Computed values

Task: estimate the r2SCAN-L result for Ba2PbBr3I3 (P-62m) (remark: doubtful: the cell and its end members may not have kept one structure).
Answer: E$_{mix}$ (ref. BaBrI and PbBrI, both P-62m) 9.526 meV/atom